Simulation summary

Within r2SCAN+rVV10, a free-standing HfO₂ slab (parent phase: monoclinic P21/c, orientation: (100), cation layers: 6) (oxygen replaced with nitrogen on both faces, 1 × (3 out, 2 in) per face per 27 Å² cell) (remark: not checked against measurements) is found to have a σ_surf along the 5.18 Å cell vector (tension-positive convention) of -3.39 N/m, an in-plane surface stress normal to the 5.18 Å lattice vector (positive = tensile) of -2.99 N/m and a magnitude of the surface stress fxy (x along the 5.18 Å cell edge) of 3.03 N/m.